According to AM05, the (1 1 0) Cu1 Pt1 Sb1 surface in F$\bar{4}$3m (10.7 Å thick) has a calculated band gap of 0.00 eV.
According to HSE06, the (1 1 0) Ba1 Cu1 Ga2 Pd1 surface in P4/nmm (4.4 Å thick) has a calculated band gap of 0.00 eV.
According to HISS, a (110) film of Zr3AlN (about 10 Å thick, with In for the outermost Al) has a calculated band gap of 0.00 eV.
At the r2SCAN level, the (010) surface of TiIn2 in Cmmm (13.1 Å film) shows a calculated band gap of 0.00 eV.
According to HSE06, the (11$\bar{2}$0) ordered In$_{0.5}$Ga$_{0.5}$As$_{0.25}$Sb$_{0.75}$ surface in P3m1 (4.4 Å thick) has a calculated band gap of 2.06 eV.
According to HSE06, the (10$\bar{1}$0) Cu2 Ga1 Zr1 surface in P6$_3$/mmc (7.2 Å thick) has a calculated band gap of 0.00 eV.
According to PBEsol, Ag2 In1 Zr1 in P4mm has a calculated band gap of 0.00 eV.
According to sX-LDA, Pt1 Se1 in P4$_2$/m has a calculated band gap of 0.60 eV.
At the PBEsol level, the (1 0 0) ordered Ga$_{0.6}$Al$_{0.4}$P surface in Imm2 (3.9 Å thick) shows a calculated band gap of 1.97 eV.
According to r2SCAN, the (0 1 0) Nb1 Ni1 Ta1 surface in Fddd (6.3 Å thick) has a calculated band gap of 0.00 eV.
According to PBEsol+DMFT, Ag1 Co2 Ni1 in P4mm has a calculated band gap of 0.00 eV.
According to HISS, Fe1 P1 Te1 in P2$_1$/c has a calculated band gap of 1.87 eV.